First-principles data

## InGaZnO4 (amorphous, low density, 4.75 g/cm³), In atom (with a share of the trapped electrons; neighbours O at 2.11, 2.13 and 2.13 Å; nearest metal Ga at 2.63 Å; 1.46 Å from the defect) at an O vacancy (charge 0; the missing O was bonded to 2 In and 1 Ga; nearest metals In at 1.5 Å, Ga at 1.7 Å, Zn at 2.5 Å, In at 2.7 Å and Ga at 3.0 Å)
r2SCAN results
remark: not checked against measurements; a learned potential made the glass; includes a lasting rearrangement of the glass; with the core hole its sign may differ
initial-state In 1s binding-energy shift (relative to its element's mean in the defect-free film): 0.40 eV
initial-state In 1s binding-energy shift (relative to the same atom without the defect): 0.72 eV